Simulation summary

Formula & Space group & Case & Theory & max. atomic spin moment ms [Bohr magnetons] \\
\hline
MoReTe4 & P-6m2 & at 1.5 GPa & LDA & 0.000 \\